Mg2RhAl3 [P63/mmc], (10-10) surface, 13.6 Å film by PBEsol => work function 3.85 eV
H₂ILa [P-3m1] by PBEsol+D3 => calculated band gap 1.83 eV
TaWGe [P31m], Zr substituting for Ta, 1 in 9 by PBEsol => density of states within about 0.4 eV of the Fermi level 0.454 states/eV per atom
FeGa₃Sc₃Sn₂(10-10) [P-62m], thickness t = 6.0 Å by r2SCAN => work function 4.09 eV
CSc₅(11-20) [R-3m], thickness t = 6.5 Å by r2SCAN => density of states within about 0.2 eV of the Fermi level 1.327 states/eV per atom
PdSe₂Zr₆(10-10) [P-62m], thickness t = 12.9 Å by r2SCAN => surface energy 1.27 J/m²
Cu₅Mg [P6/mmm] by r2SCAN => density of states within about 0.4 eV of the Fermi level 0.318 states/eV per atom
CdZn7S6Te2 [P3m1], neutral Zn interstitial, 48-atom cell, from the pure elements by PET-OMat-S (machine-learned potential) => defect formation energy 2.09 eV